First-principles data

r2SCAN run on CaMg5Cu2 (100) in No. 71, 10.2-Å-thick slab finished: mean nearest-neighbour (NN) spacing = 2.715 Å, geometric slab thickness excluding atomic radii = 8.517 Å, smallest interatomic separation = 2.649 Å
SevenNet-0 (machine-learned potential) run on TaIr3 (0001) in No. 166, 17.8-Å-thick slab finished: surface energy γ = 1.86 J m⁻²
r2SCAN run on α-Sn in Fd-3m, Hf substituting for Sn, 1 in 32 finished: cell parameter a = 6.573 Å, mean dopant-site bond length (CN = 4) = 2.851 Å, volumetric strain based on volume per atom = 0.280 %
r2SCAN run on Sc3Cu2Zn in No. 164 finished: cell parameter a = 4.623 Å, unit-cell parameter c = 11.32 Å
PBEsol run on FePt3Ga in C2/c, (100) surface, 6.5 Å film finished: work function Φ = 5.12 eV
rVV10 run on HfZrS2Te2 in C2/m, sheet, 1 layer finished: enthalpy of formation = -1.13 eV per atom
PBEsol run on LaAs5 in P21/m, P substituting for As (5-fold site), 1 in 30 finished: density of states within about 0.4 eV of the Fermi energy = 0.215 states/eV per atom
PET-OMat-S (machine-learned potential) run on CaBe2Ge2-type YIr2Si2, neutral Si vacancy (VSi) (5-fold site), 30-atom host supercell, chemical potentials taken from the elemental phases finished: defect formation enthalpy ΔHf = 3.65 eV
rev-vdW-DF2 run on Ni2CuAl4 (11-20) in No. 166, 10.1-Å-thick slab finished: work function Φ = 4.78 eV
HSEsol run on Ga2Al2PSb2As in Pmm2 finished: mean atomic volume = 24.6 Å3/atom
HSE06 run on Cs2LiAgBr2Cl2 in No. 25 finished: computed E_gap = 3.76 eV
r2SCAN+rVV10 run on Sn3Sb6Te11Se in Cm finished: mean atomic volume = 32.3 Å3/atom
HSE06 run on Cd4Zn4Se7Te in No. 156, neutral Se vacancy (VSe) (site 6 of 7), simulation box of 48 atoms finished: computed widest band gap in the vicinity of the Fermi level = 0.857 eV, computed occupied-unoccupied gap = 0.857 eV
WC run on Mg6RhAg2 in No. 164 finished: density of states within about 0.2 eV of the Fermi energy = 0.381 states/eV per atom
HISS run on AgH3NBr (010) in No. 11, 14.8-Å-thick slab finished: conduction band minimum below the vacuum level = 2.14 eV
HSE06 run on In2Ti2O7 in No. 12 finished: mean atomic volume = 13.7 Å3/atom
WC run on Hf4GePN2 in No. 187, neutral O interstitial (O_{i}), simulation box of 32 atoms finished: density of states within about 0.4 eV of the Fermi energy = 0.310 states/eV per atom
HSE03 run on LaSc2Ga4 in Immm, (100) surface, 8.1 Å film finished: density of states within about 0.2 eV of the Fermi energy = 0.732 states/eV per atom
HSE06 run on Co2Pd2Ni in No. 107 finished: density of states within about 0.2 eV of the Fermi energy = 0.349 states/eV per atom, spin polarization around the Fermi energy = -29.78 %, largest local spin magnetic moment μ_spin = 2.259 Bohr magnetons
BEEF-vdW run on PtNi3 in R-3m, (11-20) surface, 5.2 Å film finished: magnetic moment per atom = 0.61 μB/atom
PBEsol run on Ag2Cu7 in No. 12, neutral N interstitial (N_{i}), simulation box of 27 atoms finished: density of states within about 0.4 eV of the Fermi energy = 0.290 states/eV per atom
MVS run on Al5S8 in No. 216 finished: computed E_gap = 0.00 eV
HSE06+D3(BJ) run on Bi4Sb2Se3Te6 in No. 156, neutral antisite Bi on the Sb sublattice (BiSb) (next to 3 Se and 3 Te), simulation box of 60 atoms finished: computed widest band gap in the vicinity of the Fermi level = 0.656 eV, computed occupied-unoccupied gap = 0.656 eV
WC run on PtAuGa2 in No. 164, Si-on-Ga substitution (SiGa), dopant: Si, 5.56% finished: density of states within about 0.4 eV of the Fermi energy = 0.375 states/eV per atom
PBEsol run on Mg2GeSe4 in I-42m finished: c33 = 29.81 GPa, c44 = 17.74 GPa, Poisson's ratio (Hill) = 0.332, longitudinal sound speed in the polycrystalline material = 3.298 km s⁻¹, transverse elastic wave velocity in the polycrystal = 1.655 km s⁻¹, Debye characteristic temperature from elastic data = 184.1 K
PBEsol run on La4Ge2As in I-42d, Al substituting for Ge, 1 in 8 finished: ΔE_sub = 1.67 eV
SevenNet-0 (machine-learned potential) run on Sc4CNO2 (100) in No. 139, 6.7-Å-thick slab finished: surface energy γ = 1.01 J m⁻²
PBEsol run on ErSF in No. 129 (remark: not the ground state) finished: magnetic moment per atom = 0.98 μB/atom
r2SCAN run on IrCu3Al6, (11-20) thin film, about 8 Å thick, with titanium in place of the outermost aluminum finished: magnetic moment per atom = 0.24 μB/atom
MACE-MPA-0 (machine-learned potential) run on Mg4Au3Bi in No. 166 finished: G_VRH = 15.63 GPa, aggregate Young's modulus Y (VRH) = 42.93 GPa, c11 = 102.7 GPa, c12 = 49.17 GPa, c13 = 37.85 GPa, c33 = 67.11 GPa
HISS run on MgY2Cu2 in No. 127, neutral native Y interstitial (Y_{i}), simulation box of 30 atoms finished: density of states within about 0.4 eV of the Fermi energy = 0.564 states/eV per atom
r2SCAN run on Cs2BiF6 (10-10) in No. 164, 16.8-Å-thick slab finished: surface energy γ = 0.17 J m⁻²